First-principles data

AgCuIn2Te4 [I-42m], -1% biaxial strain in the (001) plane by GGA-PBEsol => strain energy per atom 0.987 meV per atom, ⟨σ_∥⟩ (tension positive) -0.511 GPa
GeSi2C2Sn [P3m1] by PBEsol+D3(BJ) => theoretical band gap 0.00 eV